crystal, space group, system, method, remark, result
L12 MnNi3, -, -, r²SCAN, without LO-TO splitting, highest Γ-point phonon frequency 299 1/cm
LaRhH6, R-3m, -, SevenNet-0 (machine-learned potential), -, bulk modulus B 60 GPa
tetragonal La2MgO6Si, "I4/m, no. 87", -, MACE-MPA-0 (machine-learned potential), -, formation enthalpy -3.30 eV per atom
tetragonal Br4Cs2I2SrZn, "I4/mmm, no. 139", -, MACE-MPA-0 (machine-learned potential), without LO-TO splitting, highest Γ-point phonon frequency 158 1/cm
Hg2Cd2Se3Te, Pm, -, DFT-LDA, -, lowest optical phonon frequency at Γ (imaginary shown as negative) 21.07 1/cm
In4SbN3, P-43m, -, r²SCAN, -, V/N 19.7 Å3/atom
wurtzite-derived Mg2N3P, -, +1% biaxial strain parallel to (100), TM, -, total energy per atom referenced to zero strain 1.736 meV per atom; average in-plane stress (tensile positive) 2.808 GPa
tetragonal AsPbTi2Zr2, "I4mm, no. 107", constrained to the Zr2Ti2PbSb lattice, PBEsol+DMFT, -, largest lasting magnetic moment of any d shell in the paramagnetic regime 0.388 μB; max. instantaneous d moment 1.690 μB; quasiparticle mass renormalization 1.306
monoclinic CsHSe, "P2_1/m, no. 11", -, DFT-LDA, -, hole eff. mass (directional harmonic avg.) 0.913 m0
AlNTi2 MAX phase, -, -, HSEsol, -, density of states within about 0.2 eV of the Fermi energy 0.356 states/eV per atom
tetragonal Ag5Zn, "P4/mmm, no. 123", -, PET-OMAD-S (machine-learned potential), -, V/N 16.1 Å3/atom
hexagonal Co2NiSn2, "P-6m2, no. 187", -, HSE, not the ground state, density of states within about 0.2 eV of the Fermi energy 0.284 states/eV per atom; spin polarization near the Fermi level -36.05 %; max. atomic spin moment ms 1.952 μB
trigonal Al2AsGaP2, "P3m1, no. 156", at a pressure of 2 GPa, HSE, -, calculated E_gap 2.06 eV
LaRh2B2O, I4/mmm, -, MACE-MPA-0 (machine-learned potential), -, formation enthalpy -1.31 eV per atom
monoclinic HfS4V, "P2/m, no. 10", -, HISS, -, max. atomic spin moment ms 1.108 μB
tetragonal Au2LuRh, "P4/mmm, no. 123", -, PBEsol+SOC, -, calculated E_gap 0.00 eV
monoclinic Al3Ga3InP4Sb3, "Cm, no. 8", -, HSE, -, calculated lowest direct band-gap energy E_dir 0.979 eV
tetragonal In2Rh, "P4/mmm, no. 123", -, GGA-PBEsol, -, density of states within about 0.2 eV of the Fermi energy 0.487 states/eV per atom; Fermi-surface average of vF 7.220 10⁵ m/s; shear modulus (VRH average) 48.09 GPa; aggregate Young's modulus Y (VRH) 126.0 GPa; elastic modulus C11 193.0 GPa; elastic modulus C12 39.25 GPa
rhombohedral Ba4BrHN2, "R-3m, no. 166", -1.5% biaxial strain parallel to (0001), PET-OMat-S (machine-learned potential), -, total energy per atom referenced to zero strain 2.845 meV per atom; average in-plane stress (tensile positive) -1.133 GPa
tetragonal Ru3V2Zr, "P4/mmm, no. 123", -, optB88-vdW, doubtful: it includes the strain energy of another functional's geometry, formation enthalpy -0.34 eV per atom
Cs4BeP2, R-3m, -, GGA-PBEsol, -, average electron effective mass 0.33 m0
orthorhombic Ag2CuIn, "Imm2, no. 44", -, MS-PBEl, doubtful: it includes the strain energy of another functional's geometry, formation enthalpy 0.00 eV per atom
rhombohedral ordered AlP0.6Sb0.4, "R3m, no. 160", -4.5% biaxial strain parallel to (10-10), HISS+SOC, -, calculated E_gap 0.24 eV
hexagonal AsRbZn, "P6_3/mmc, no. 194", -, DFT-LDA, -, bulk modulus B 39 GPa